r2SCAN+rVV10 gives Bi2AuCa (I4/mmm) a states at the Fermi level of 0.47 per eV per atom.
r2SCAN gives Ca3Y3MnS8 (R-3m) a states at the Fermi level of 0.20 per eV per atom.
r2SCAN gives 6H-perovskite Ir2LuBa3O9 a states at the Fermi level of 0.28 per eV per atom.
r2SCAN gives ScK2Cs3F9 (P-3m1) a states at the Fermi level of 0.43 per eV per atom.
r2SCAN predicts that tetragonal Fe2B has a states at the Fermi level of 0.50 per eV per atom.
r2SCAN predicts that Ga4Cu4Ba (I4/m) has a states at the Fermi level of 0.17 per eV per atom.
r2SCAN gives LaMg9Rh3 (C2/m) a states at the Fermi level of 0.67 per eV per atom.
r2SCAN predicts that Sn5Ni4Mg (C2/m) has a states at the Fermi level of 0.36 per eV per atom.
r2SCAN predicts that C15 Rh2Y has a states at the Fermi level of 0.48 per eV per atom.
r2SCAN gives Y4SnPS2 (P2/m) a states at the Fermi level of 0.29 per eV per atom.
r2SCAN gives Zn2AuSr2 (Amm2) a states at the Fermi level of 0.68 per eV per atom.
r2SCAN gives Ce5P4S (Immm) a states at the Fermi level of 0.52 per eV per atom.
r2SCAN gives Ba3Ga2Ge2 (C2/m) a states at the Fermi level of 0.52 per eV per atom.
r2SCAN predicts that Sn3PdLa3 (C2/m) has a states at the Fermi level of 0.61 per eV per atom.
r2SCAN gives PdNi2Sc (P4/mmm) a states at the Fermi level of 0.79 per eV per atom.
r2SCAN+rVV10 gives AgSnGeTe3 (P21/m) a states at the Fermi level of 0.30 per eV per atom.
r2SCAN gives Ru2FeMn (Imm2) a states at the Fermi level of 0.81 per eV per atom.
r2SCAN gives Sr4MgNb3O12 (Im-3m) a states at the Fermi level of 0.27 per eV per atom.
r2SCAN predicts that Fe2GdGe2 (I4/mmm) has a states at the Fermi level of 0.34 per eV per atom.
r2SCAN+rVV10 gives IrNb2Se6 (C2/m) a states at the Fermi level of 0.18 per eV per atom.
r2SCAN predicts that Ti8Ir2Ga (C2/m) has a states at the Fermi level of 0.65 per eV per atom.
r2SCAN+rVV10 gives Y6As5Te (C2/m) a states at the Fermi level of 0.17 per eV per atom.
r2SCAN predicts that CaMg2Zn (Cmcm) has a states at the Fermi level of 0.52 per eV per atom.
r2SCAN predicts that Hf6GeAs3P2 (C2/m) has a states at the Fermi level of 0.35 per eV per atom.
r2SCAN predicts that Bi2Sn2InPt7 (I4/mmm) has a states at the Fermi level of 0.49 per eV per atom.
r2SCAN predicts that Ca2RuRhSi2 (P-4m2) has a states at the Fermi level of 0.47 per eV per atom.
r2SCAN predicts that HfZr3 (Imm2) has a states at the Fermi level of 0.73 per eV per atom.
r2SCAN predicts that RhPrC2 (Amm2) has a states at the Fermi level of 0.18 per eV per atom.
r2SCAN gives Ni7Sr3B2 (R-3m) a states at the Fermi level of 0.22 per eV per atom.
r2SCAN+rVV10 gives Ca2Sc3Sb4 (P21/c) a states at the Fermi level of 0.45 per eV per atom.
r2SCAN gives WNa5O6 (C2/m) a states at the Fermi level of 0.38 per eV per atom.
r2SCAN predicts that Zn2Mg7Ba3 (R-3m) has a states at the Fermi level of 0.70 per eV per atom.